Computed values

| formula | space group | case | method | remark | surface energy [J/m²] | experiment |
|---|---|---|---|---|---|---|
| zinc blende mercury sulfide | - | (110) face, thickness t = 10.4 Å | GGA-PBEsol | - | 0.25 | - |
| alpha-cristobalite-like carbon dioxide | - | (100) face, thickness t = 4.1 Å | GGA-PBEsol | doubtful: it includes the strain energy of another functional's geometry | -0.66 | - |
| B2 TiRu | Pm-3m | (110) face, thickness t = 10.8 Å | r²SCAN | - | 2.80 | - |
| rhombohedral ordered In<sub>0.6</sub>Al<sub>0.4</sub>P<sub>0.6</sub>As<sub>0.4</sub> | R3m | (11-20) face, thickness t = 6.2 Å | WC | doubtful: it includes the strain energy of another functional's geometry | 0.76 | - |
| orthorhombic Hf<sub>3</sub>ZrCN | Amm2 | (010) face, thickness t = 3.8 Å | PET-OMat-S (machine-learned potential) | - | 1.89 | - |
| γ-TiCu | P4/nmm | (100) surface, 7.7 Å film | GGA-PBEsol | - | 2.28 | - |
| orthorhombic RuVO<sub>4</sub> | Cmmm | (010) face, thickness t = 9.9 Å | GGA-PBEsol | - | 1.03 | - |
| HfZr | P-6m2 | (11-20) surface, 9.5 Å film | GGA-PBE | doubtful: it includes the strain energy of another functional's geometry | 1.88 | - |
| rhombohedral Nb<sub>2</sub>WMo<sub>2</sub> | R-3m | (0001) face, thickness t = 13.8 Å | optB86b-vdW | doubtful: it includes the strain energy of another functional's geometry | 3.64 | - |
| orthorhombic ordered Hf<sub>0.5</sub>Ti<sub>0.5</sub>Si | Pmc2<sub>1</sub> | (010) face, thickness t = 10.2 Å | GGA-PBEsol | - | 2.62 | - |
| CuPt-ordered GaP<sub>0.5</sub>As<sub>0.5</sub> | R3m | (11-20) face, thickness t = 4.0 Å | GGA-PBE | - | 0.57 | - |
| trigonal SrGeTeS<sub>6</sub> | P312 | (11-20) face, thickness t = 6.3 Å | GGA-PBE | doubtful: the cells may differ in a second way, such as a distortion that only some of them made, so their differences needn't come from the stated change | -0.28 | - |
| orthorhombic NbW<sub>2</sub>Mo<sub>2</sub> | Fmm2 | (010) face, thickness t = 9.0 Å | PET-OMat-S (machine-learned potential) | - | 2.85 | - |
| orthorhombic IrCo<sub>3</sub> | Cmc2<sub>1</sub> | (110) face, thickness t = 4.4 Å | GGA-PBE | - | 2.64 | - |
| silver (Ag) | - | (111) face, thickness t = 12.0 Å | GGA-PBE | - | 0.74 | Ag (Fm-3m): mean surface energy 1.14 J/m² (crystal-vapour) |
| hexagonal HfMoN<sub>2</sub> | P-6m2 | (11-20) face, thickness t = 7.4 Å | PET-OMAD-S (machine-learned potential) | - | 1.70 | - |